First-principles data

C on Si's site with added H near the interface of nitrided SiO2 on 4H-SiC(11-20), 2.3 Å into the 4H-SiC from interface 1 | HSE (remark: one site in one model; shallow levels aren't counted; the passivant doesn't stay bonded at the defect) | q(EF = E_VBM), 4H-SiC: 1 e | stable charge state for EF at the 4H-SiC conduction band minimum: -1 e